DFT results

* Mg2La2Ag3AuIn2 (space group C2): r²SCAN+SOC (remark: doubtful) mean density of states in a window of roughly ±0.2 eV centred on EF 0.598 states/eV per atom
* TaZnSi2 (space group P4/mmm): DFT (PBEsol) (remark: without LO-TO splitting) top zone-centre optical mode 295 cm^-1
* Ta2CSi (space group Pmn2_1): MACE-MPA-0 (machine-learned potential) ΔEf -0.34 eV per atom
* VFe2ZnN (space group P4/mmm): DFT (PBEsol) (remark: not the ground state) mean density of states in a window of roughly ±0.2 eV centred on EF 1.037 states/eV per atom, spin polarization P close to the Fermi level 16.18 %, maximum site-projected spin moment 0.506 μ_B